Computed values

formula; space group; functional; conduction-band effective mass [m₀]
orthorhombic LaGaSe2; No. 31; TPSS; 0.77